DFT results

Task: estimate the GGA-PBE result for TaP (tantalum monophosphide) (#109).
Answer: wavenumber of the lowest-lying optical phonon at the Brillouin zone centre (negative if imaginary) 138.6 cm⁻¹

Q: What does GGA-PBE give for tetragonal hafnium(IV) oxide (+3% biaxial strain in the (110) plane)?
A: The wavenumber of the lowest-lying optical phonon at the Brillouin zone centre (negative if imaginary) is -53.90 cm⁻¹ and the relative permittivity εr (electronic contribution, averaged over directions) is 4.974.
When unstrained HfO2 (phase not stated) is measured, the electronic permittivity is 4 (from refractive index squared).

Q: What does SevenNet-0 (machine-learned potential) give for SrSn3Te4 (Pm-3m)?
A: The wavenumber of the lowest-lying optical phonon at the Brillouin zone centre (negative if imaginary) is -41.12 cm⁻¹.

Q: What does rSCAN give for wurtzite indium monoarsenide (#186)?
A: The wavenumber of the lowest-lying optical phonon at the Brillouin zone centre (negative if imaginary) is 42.72 cm⁻¹.

Q: What does r²SCAN give for TiRuIrAl (P4mm) (at 9 GPa)?
A: The wavenumber of the lowest-lying optical phonon at the Brillouin zone centre (negative if imaginary) is 152.6 cm⁻¹.

Q: What does Tersoff (force field) give for SiGe (P-6m2) (+2.4% biaxial strain in the (10-10) plane, other dimensions held)?
A: The wavenumber of the lowest-lying optical phonon at the Brillouin zone centre (negative if imaginary) is 83.62 cm⁻¹.

Task: estimate the EAM (force field) result for Au3Ag5 (#6).
Answer: wavenumber of the lowest-lying optical phonon at the Brillouin zone centre (negative if imaginary) 54.73 cm⁻¹

Task: estimate the GGA-PBE result for Sr2ZrPbO6 (#123).
Answer: wavenumber of the lowest-lying optical phonon at the Brillouin zone centre (negative if imaginary) -172.1 cm⁻¹

Task: estimate the PBE+D3(BJ) result for 1T-niobium(IV) telluride (#164) (+1.5% biaxial strain in the (0001) plane).
Answer: wavenumber of the lowest-lying optical phonon at the Brillouin zone centre (negative if imaginary) 112.1 cm⁻¹

Task: estimate the PET-OMAD-S (machine-learned potential) result for corderoite (Hg3S2Cl2) (#199).
Answer: wavenumber of the lowest-lying optical phonon at the Brillouin zone centre (negative if imaginary) 23.70 cm⁻¹

Task: estimate the GFN1-xTB (tight binding) result for Al4P2AsSb (Pmm2) (-1% biaxial strain in the (010) plane).
Answer: wavenumber of the lowest-lying optical phonon at the Brillouin zone centre (negative if imaginary) 18.10 cm⁻¹

Task: estimate the GGA-PBEsol result for Al2Se3 (dialuminum triselenide) (#146).
Answer: wavenumber of the lowest-lying optical phonon at the Brillouin zone centre (negative if imaginary) 50.16 cm⁻¹

Task: estimate the PW91 result for GaAlN2 (#160).
Answer: wavenumber of the lowest-lying optical phonon at the Brillouin zone centre (negative if imaginary) 176.8 cm⁻¹

Task: estimate the RPBE result for alpha-Zr (P63/mmc).
Answer: wavenumber of the lowest-lying optical phonon at the Brillouin zone centre (negative if imaginary) 75.45 cm⁻¹

Q: What does GGA-PBEsol give for Ni2Sn (#194)?
A: The wavenumber of the lowest-lying optical phonon at the Brillouin zone centre (negative if imaginary) is 52.67 cm⁻¹.

Task: estimate the GGA-PBEsol result for YSc4GaN6 (#65).
Answer: wavenumber of the lowest-lying optical phonon at the Brillouin zone centre (negative if imaginary) -139.0 cm⁻¹

Q: What does r²SCAN give for an isolated sheet of MoTe2 (molybdenum(IV) telluride) (-1.6% uniaxial strain in its plane, at right angles to a shortest lattice vector)?
A: The wavenumber of the lowest-lying optical phonon at the Brillouin zone centre (negative if imaginary) is 117.5 cm⁻¹.

Task: estimate the PET-OMAD-S (machine-learned potential) result for VWMo2Si8 (#119).
Answer: wavenumber of the lowest-lying optical phonon at the Brillouin zone centre (negative if imaginary) 162.8 cm⁻¹

Q: What does MACE-MPA-0 (machine-learned potential) give for Ag3PO3 (R3c)?
A: The wavenumber of the lowest-lying optical phonon at the Brillouin zone centre (negative if imaginary) is 38.63 cm⁻¹.

Q: What does LDA give for half-Heusler NbCoSb?
A: The wavenumber of the lowest-lying optical phonon at the Brillouin zone centre (negative if imaginary) is 203.4 cm⁻¹.

Q: What does PET-OMat-S (machine-learned potential) give for NaLi3Se2 (#67)?
A: The wavenumber of the lowest-lying optical phonon at the Brillouin zone centre (negative if imaginary) is -114.4 cm⁻¹.

Q: What does PET-MAD-S 1.6 (machine-learned potential) give for Ga2S2Se (#44) (+1.2% biaxial strain in the (100) plane)?
A: The wavenumber of the lowest-lying optical phonon at the Brillouin zone centre (negative if imaginary) is 54.83 cm⁻¹.

Task: estimate the GGA-PBEsol result for calcite calcium carbonate (#167).
Answer: wavenumber of the lowest-lying optical phonon at the Brillouin zone centre (negative if imaginary) 99.55 cm⁻¹, relative permittivity εr (electronic contribution, averaged over directions) 2.796, directionally averaged long-wavelength refractive index 1.672 and signed birefringence (nε − nω) -0.190
Measurements on CaCO3 (R-3c) find an electronic permittivity of 2.683 (calcite, in the basal plane, extrapolated from visible refractive index, refractive index dispersion), a refractive index of 1.6 (calcite, at 589 nm, single value) and a size of the birefringence of 0.164 (calcite, single crystal, mean value).

Q: What does GGA-PBEsol give for Ba2OS (R-3m) (-1% biaxial strain in the (0001) plane)?
A: The wavenumber of the lowest-lying optical phonon at the Brillouin zone centre (negative if imaginary) is 65.07 cm⁻¹, the relative permittivity εr (electronic contribution, averaged over directions) is 4.954 and the directionally averaged long-wavelength refractive index is 2.226.